First-principles data

Compound  Symmetry  System  Method  Result
SrCaAg$_{3}$  Cmcm  -  PET-MAD-S 1.6 (machine-learned potential)  arithmetic mean of the Voigt and Reuss shear moduli 17.47 GPa; aggregate Young's modulus Y (VRH) 45.83 GPa; Poisson's ratio ν$_{H}$ in the Hill approximation 0.312; isotropic aggregate V$_{P}$ 3.372 km s⁻¹; shear sound speed (polycrystalline) 1.764 km s⁻¹; Debye temperature from elastic wave velocities 196.6 K
LiMgPdSn  F-43m  (110)-oriented surface, film thickness 6.8 Å  r²SCAN  surface energy 0.93 J/m2